Calculated properties

MACE-MPA-0 (machine-learned potential) run on iron (I4/mmm), +4.5% [100]/[001] shear strain (remark: doubtful) finished: strain energy per atom = 7.837 meV per atom, tangential stress = 5.427 GPa